Calculated properties

Na2MgSiO4 [Pna21] by r²SCAN => ε∞ (r2SCAN) 2.41
TcSeS [No. 216] by r²SCAN => ε∞ (r2SCAN) 17.08
MgIn2Se2S2 [R-3m] by r²SCAN => ε∞ (r2SCAN) 5.78
AgLi4Cl5 [No. 139] by r²SCAN => ε∞ (r2SCAN) 3.17
KIO3 [No. 161] by r²SCAN => ε∞ (r2SCAN) 3.29
NaC4N3 [No. 182] by r²SCAN => ε∞ (r2SCAN) 2.52
PdK2Te2 [No. 71] by r²SCAN => ε∞ (r2SCAN) 6.79
CdAl2Te4 [I-42m] by r²SCAN => ε∞ (r2SCAN) 7.22
TeO3 [No. 167] by r²SCAN => ε∞ (r2SCAN) 4.54
MoCaTeO6 [No. 113] by r²SCAN => ε∞ (r2SCAN) 4.18
BaI4 [No. 8] by r²SCAN => ε∞ (r2SCAN) 5.18
CuAs2Cl [No. 160] by r²SCAN => ε∞ (r2SCAN) 8.24
RbLiBr2 [Cmcm] by r²SCAN => ε∞ (r2SCAN) 2.60
Cs2PdS2 [Immm] by r²SCAN => ε∞ (r2SCAN) 5.47
anti-CdCl2-type Cs2O by r²SCAN => ε∞ (r2SCAN) 4.10
Na2BrCl5 [No. 12] by r²SCAN => ε∞ (r2SCAN) 3.32